1. surface obtained by adding 3.6 Cl atoms per nm² to bare Mo(110), recoil ejection of MoCl from the surface, MoCl with its shared ligands kicked outward normal to the surface, its Mo bonded to 10 surface Mo atoms and its Cl atoms making 2 bonds to surface Mo, Mo 1.92 Å under the uppermost atom, 0.84 nm², 0 K, one run at 9.604 eV recoil: r2SCAN molecular dynamics rise of the MoCl (at 15.01 fs) 0.55 Å, rise of the MoCl (at 30.72 fs) 1.07 Å, rise of the MoCl (at 48.08 fs) 1.58 Å, rise of the MoCl (at 64.49 fs) 2.01 Å, rise of the MoCl (at 86.3 fs) 2.51 Å, rise of the MoCl (at 113.36 fs) 3.02 Å